crystal	symmetry	system	method	remark	result
alpha-quartz silica	P3_221	Os_Si, net spin moment: 2 μB for charge +2, 1 μB for charge +1	DD-r²SCAN	the spin is unsure	mass-weighted displacement ΔQ between the charge states (+2/+1) 3.49 amu^½ Å; largest displacement of an atom between the charge states (+2/+1) 0.37 Å
beta-silicon nitride	-	Ir_Si, net spin moment: 0 μB for charge -3, 1 μB for charge -4	DD-r²SCAN	an unsure charge correction	mass-weighted displacement ΔQ between the charge states (-3/-4) 4.35 amu^½ Å; largest displacement of an atom between the charge states (-3/-4) 0.26 Å
monoclinic hafnium oxide	-	N_O, 4-fold Hf-coordinated O site, mean distance 2.20 Å, total magnetic moment 1 μB for q = 0 and 0 μB for q = -1, metastable configuration for q = 0	HISS	one charge is never the lowest (negative U)	mass-weighted displacement ΔQ between the charge states (0/-1) 3.25 amu^½ Å; largest displacement of an atom between the charge states (0/-1) 0.18 Å
silicon	-	Zn_Si–B_Si pair, net spin moment: 1 μB for charge 0, 0 μB for charge -1	DD-r²SCAN	the spin is unsure	mass-weighted displacement ΔQ between the charge states (0/-1) 1.19 amu^½ Å; largest displacement of an atom between the charge states (0/-1) 0.07 Å
gallium nitride	-	V_Ga, spin-polarized, total moment 0 μB at charge state +1 and 1 μB at charge state 0, not the lowest-energy structure but a metastable one at charge state 0	DD-r²SCAN	the spin is unsure; may be a broken-symmetry spin state	mass-weighted displacement ΔQ between the charge states (+1/0) 1.92 amu^½ Å; largest displacement of an atom between the charge states (+1/0) 0.19 Å
4H-SiC	P63mc	Cd on Si's site, on the hexagonal site of Si, net spin 3 μB at charge +1 and 2 μB at charge 0	HISS	-	mass-weighted displacement ΔQ between the charge states (+1/0) 0.90 amu^½ Å; largest displacement of an atom between the charge states (+1/0) 0.06 Å